{"compound": "Sr₂TeCl₂", "space_group": "#164", "method": "HSE06+D3(BJ)", "calculated min. direct gap [eV]": 4.327}
{"compound": "KBa₂O₆I", "space_group": "#148", "method": "GAM", "calculated min. direct gap [eV]": 2.940}